Calculated properties

crystal, space group, system, method, remark, result
zincblende aluminum phosphide, -, "Sn on the Al site (SnAl), N_defect = 1e20 cm^-3, charge state +1, free-carrier scattering omitted", HSE06 (partly with r2SCAN force constants) + T-matrix and Boltzmann transport, the same calculation in r2SCAN missed its lab check on dopants that give free carriers; the defect's scattering is probably a little low, lattice thermal conductivity at 300 K (free paths limited by boundaries to 20 nm) 11.2 W/(m K); lattice thermal conductivity at 300 K (free paths limited by boundaries to 100 nm) 21.8 W/(m K); lattice thermal conductivity at 300 K (free paths limited by boundaries to 1000 nm) 33.2 W/(m K)
Si-terminated C54 TiSi2(010) under a thin melt-quenched Al2O3 layer, -, "layer of 49 atoms per nm², mean of 2 samples, cut with its top layer 0.72 Å above the next (Ti) layer, 163 Å² surface cell, with a the shortest axis and c the longest", PBEsol + Boltzmann transport, the same calculation in r2SCAN missed its lab check on pure metals; a learned potential made the layer; the bare face reconstructs in this cell, "diffuseness 1 - p of electron scattering (share of drift momentum lost, 0 if specular) 0.822; added resistivity times thickness per surface of a thick film (averaged over current directions) 15.93 μΩ cm nm; added resistivity times thickness per surface of a thick film (current along [100]) 15.59 μΩ cm nm; added resistivity times thickness per surface of a thick film (current along [001]) 16.28 μΩ cm nm"
"one Ne atom on free-standing monolayer 1H-WSe2 with two Se vacancies, one in each face and as close as they can be", -, -, r2SCAN+rVV10, bonds of the sheet break open; new bonds form within the sheet, zero-point correction to the energy relative to the free gas (at the transition state for passing through) 0.027 eV
gas-phase reaction C6H5NH2 + SiH(OSiH3)3 → H2 + Si(OSiH3)3(NHC6H5), -, second reactant: a molecular model of a hydride; surface modeled: silica, transition-state theory with Eckart tunneling on r2SCAN-D4//ωB97X-D3(BJ), not checked against measurements, "log10 of the rate constant in cm³ molecule⁻¹ s⁻¹ (100 °C, high-pressure limit) -36.3; log10 of the rate constant in cm³ molecule⁻¹ s⁻¹ (200 °C, high-pressure limit) -32.3; log10 of the rate constant in cm³ molecule⁻¹ s⁻¹ (300 °C, high-pressure limit) -29.5; log10 of the rate constant in cm³ molecule⁻¹ s⁻¹ (400 °C, high-pressure limit) -27.6"
clean Ru(0001), -, "band of the symmetric Ru-F stretch of F bonded to three Ru (one mode per cell) at the reacting site before the step F* + BF2* → BF3 (earlier: BF3 dissociates at its bond to F), slab model with a cell area of 1.0 nm²", r2SCAN+rVV10, -, mean length of the stretching bonds 2.254 Å; Cartesian force constant between the bond's two atoms (along the bond) 2.1 eV/Å²
substitutional Ag on Co sites at the Σ11 (113)[1-10] symmetric tilt grain boundary of fluorite-type CoSi2, -, 0.94 nm² per solute atom, DFT-PBEsol, not checked against measurements; the fracture surfaces are metastable, Rice-Wang change in the work of separation per solute atom (negative if embrittling) (solute at its most stable site on either fracture surface) -1.66 eV
TS1 for Ge–O cleavage by HF in the SiGe cluster model GeH2(SiH3)-OH in aqueous solution, -, "3 further explicit waters, etchant at 1 mol/L, associative path; at this point: Ge-F forms and 4 H transfers", B3LYP-D4/C-PCM, -, Ge-O distance (bond to the leaving group) 1.967 Å; magnitude of the imaginary frequency 470 cm-1; Ge-F distance (forming bond) 2.182 Å; angle between the forming bond and the bond to the leaving group 171 degrees
amorphous In-Ga-Zn oxide (In:Ga:Zn = 1:1:2), -, "O atom (bonded to 1 In and 2 Zn; 2.76 Å from the defect) at interstitial H (charge -1; as a hydroxyl; nearest metals Ga at 2.5 Å, Zn at 2.8 Å, In at 2.9 Å, Ga at 3.0 Å and Zn at 3.3 Å)", HSE06 on r2SCAN geometries, "such values missed their lab check; a learned potential made the glass; metals trap two of the electrons, and in HSE06 such forms are almost never as stable as charge +1; includes a lasting rearrangement of the glass", quadrupole coupling C_Q of ¹⁷O 3.48 MHz
krypton–ruthenium neutral-atom pair in isolation, -, "state: lowest found, energy reference: free atoms", scalar-relativistic ωB97M-V, not checked against measurements, interaction energy (2.4 Å apart) 0.587 eV; interaction energy (2.6 Å apart) 0.323 eV; interaction energy (2.8 Å apart) 0.132 eV; interaction energy (3 Å apart) 0.045 eV; interaction energy (3.25 Å apart) 0.001 eV
aqueous cleavage of the Si-O bond of Si(OSi(OH)3)2F-OSi(OH)3 (a cluster model of SiO2) by HF2⁻, -, "3 added explicit waters, c(etchant) = 1 mol/L, along the associative path", ωB97M-V/SMD//B3LYP-D4, this method missed its lab check, "Gibbs energy of the reactant complex relative to the separated reactants (25 °C) -12.9 kJ/mol; Gibbs energy of the first transition state relative to the separated reactants (Si-F forms and H transfer, 25 °C) 39.2 kJ/mol; Gibbs energy of the first intermediate relative to the separated reactants (adduct, 25 °C) 15.0 kJ/mol; Gibbs energy of the second transition state relative to the separated reactants (H transfer, 25 °C) 26.2 kJ/mol; Gibbs energy of the second intermediate relative to the separated reactants (adduct, 25 °C) 19.6 kJ/mol; Gibbs energy of the third transition state relative to the separated reactants (Si-O breaks, 25 °C) 30.7 kJ/mol"
Al (aluminum), "Fm-3m, cubic", "Mo-H pair (Mo on Al's site and interstitial H), supercell with 108 lattice sites", RPBE on rescaled r2SCAN geometries, "not checked against measurements; takes r2SCAN's k-mesh correction, which is too large for this functional; only an order of magnitude, with no vibrational entropy", "log10 of the equilibrium pairing constant (the pairs' concentration over the product of the lone atoms', all per host atom, in dilute solution at 100 °C) 2.9; log10 of the equilibrium pairing constant (the pairs' concentration over the product of the lone atoms', all per host atom, in dilute solution at 400 °C) 2.0"
"HfO2 (polar orthorhombic, No. 29) doped with La and Nb on 12.5% and 12.5% of the cation sites respectively", -, "zero pressure, one Hf24La4Nb4O64 SQS", r2SCAN+rVV10, -, mean Born effective charge of La 4.32 e; mean Born effective charge of Hf 5.27 e; mean Born effective charge of Nb 6.20 e; mean Born effective charge of O -2.63 e
wet-etch step in which aqueous OH⁻ breaks the Si-Ge bond of the SiGe cluster model SiH(SiH3)2-GeH3, -, "3 added explicit waters, c(etchant) = 1 mol/L, along the associative path", LC-ωPBE-D3(BJ)/SMD//B3LYP-D4, this method missed its lab check, "Gibbs energy of the reactant complex relative to the separated reactants (25 °C) 32.8 kJ/mol; Gibbs energy of the first transition state relative to the separated reactants (Si-O forms, 25 °C) 61.4 kJ/mol; Gibbs energy of the first intermediate relative to the separated reactants (adduct, 25 °C) 42.8 kJ/mol; Gibbs energy of the second transition state relative to the separated reactants (Si-Ge breaks, 25 °C) 79.4 kJ/mol; Gibbs energy of the second intermediate relative to the separated reactants (with the bond broken and a new group on the center, 25 °C) 37.9 kJ/mol; Gibbs energy of the third transition state relative to the separated reactants (H transfer, 25 °C) 52.5 kJ/mol"
amorphous Si40O40N18C10H14 cell representing SiOCN with 11 at.% H, -, "reaction Si-N + H2O → Si-OH + H-N of one molecule with one Si-N bond, one typical site, r(Si–N) = 1.72 Å, CN of attacked Si = 2 O + 2 N, CN of leaving N = 3 Si, θ(Si–N–Si) = 122°, 127° from the reacting bond", r2SCAN+rVV10, this method missed its lab check on reaction energies; the glass is a bond-switching model; the attacked bond doesn't fully break, "reaction energy (from the free gas and the empty glass, negative if favourable) 1.00 eV"
0.5 ML O(3-fold hollow)/Mo(110)-(2×1), -, "Si atom (in Cl3Si; bonded to 3 Cl, and to O of the surface) of reacted SiCl4 (split into Cl3Si (on O) and Cl (on Mo)), θ = 0.89 nm⁻²", r2SCAN ΔSCF on r2SCAN+rVV10 geometries, not checked against measurements; other products may be lower, "core-level Si 2p3/2 binding-energy shift (relative to Si bonded to 4 Cl in gaseous SiCl4, after adding the adsorbate-free surface's work function) -1.69 eV; initial-state part of the Si 2p3/2 shift (relative to Si bonded to 4 Cl in gaseous SiCl4, after adding the adsorbate-free surface's work function) 0.17 eV; final-state (screening) part of the Si 2p3/2 shift (relative to Si bonded to 4 Cl in gaseous SiCl4, after adding the adsorbate-free surface's work function) -1.86 eV"
an isolated pair of neutral F and Cl atoms, -, "lowest electronic state found, relative to the separate atoms", scalar-relativistic PBE0, not checked against measurements, interaction energy (1.4 Å apart) -1.535 eV; interaction energy (1.5 Å apart) -2.379 eV
MoSi2 (molybdenum disilicide), "I4/mmm, tetragonal", "C11b phase, under uniaxial compressive stress along [001]", RPBE, -, true compressive stress (at 0.8% compressive strain) 3.74 GPa; true compressive stress (at 2% compressive strain) 9.84 GPa; true compressive stress (at 4% compressive strain) 21.4 GPa; true compressive stress (at 6% compressive strain) 34.8 GPa; true compressive stress (at 8% compressive strain) 50.2 GPa; true compressive stress (at 10% compressive strain) 66.9 GPa
"AlN(10-10), with one F on each top Al and one H on each top N", -, "band of the antisymmetric Al-N stretch of NH bonded to three Al (mixed with the skeletal bend at NH bonded to three Al; skeletal bend at Al bonded to F and three N; 7 modes per cell), 0.9 nm² cell", DFT-PBEsol, -, mean length of the stretching bonds 1.892 Å
monolayer MoS2 with an adsorbed Ta_2 cluster, -, most favorable stacked or standing-up configuration, r2SCAN+rVV10, "the heaped form may be barely stable, or a saddle", shortest Ta-Ta distance within the cluster 2.38 Å; shortest distance to a surface S atom 2.33 Å; net Bader charge on the cluster 1.10 e; net Hirshfeld spin moment on the cluster 1.4 μB; adhesion energy against the free cluster frozen in this shape (positive if bound) 2.53 eV
amorphous oxide with a metal composition of In:Ga:Zn = 2:2:1, -, "O atom (bonded to 2 Ga and 1 Zn at 1.87 to 1.95 Å), sample 7, generated by quenching, no defect introduced", LAK on r2SCAN geometries, such values missed their lab check; a learned potential made the glass, quadrupole coupling C_Q of ¹⁷O 3.42 MHz
organosilicate glass (SiCOH) with 25% of the bridging O atoms replaced by CH2 (Si32C16O48H32 supercell), -, "reaction Si-C + HF → Si-F + H-C of one molecule with one Si-C bond, a single typical 1.85 Å bond between the attacked Si (bound to 2 O, 2 C) and the leaving C (bound to 2 H, 2 Si, angles to the bond 105°, 109°, 118°)", PBE0-D3(BJ) on r2SCAN+rVV10 geometries, not checked against measurements; the glass is a bond-switching model, energy of the molecule beside the bond before it reacts (relative to the free gas and the empty glass) -0.45 eV
initially clean Cu(110) after adsorption of 16.7 F atoms per nm², -, "removal of one surface atom as CuF2(g), in-plane supercell area: 0.72 nm2", rev-vdW-DF2//r2SCAN+rVV10, "not checked against measurements; a rebuilt layer, which a real surface needn't reach; an upper bound", "removal energy (at the easiest site found, with any ligands taken from the surface) 2.46 eV"
surface reaction RhCl(CO)2_ads → Rh(CO)2_ads + Cl_ads on Rh(111) with 23.8 × 10¹⁴ cm⁻² of preadsorbed B, -, periodic surface cell of 1.01 square nanometres, r2SCAN+rVV10//rev-vdW-DF2, "the same calculation in rev-vdW-DF2 missed its lab check on clean surfaces' barriers; the layer has a lower arrangement that the search missed; the barrier may be too high, as the path starts above the reactants' lowest state; the saddle has no imaginary mode on a rigid slab; the surface itself rearranges; the layer rearranges into a lower form than its reference; the slab's lower magnetic state isn't used", "energy of the transition state relative to the gas-phase reactant -3.90 eV; energy of the transition state less that on the clean surface, both relative to the gas -0.02 eV"
reaction HBr* + O* → OH* + Br* on Mo/N-terminated β-Mo2N(001), -, -, rev-vdW-DF2, "this method missed its lab check; no saddle, as the path falls straight to the products", energy of the proposed path's top above the separately adsorbed reactants 0.10 eV